{"formula": "NaLiSrGeS₄", "sg": "#82", "xc": "PET-OMAD-S (machine-learned potential)", "remark": "doubtful: the cell and its end members may not have kept one structure", "energy of mixing ΔE_mix (reference states: Li₂SrGeS₄ and Na₂SrGeS₄, both in space group I-42m) [meV atom⁻¹]": -4.815}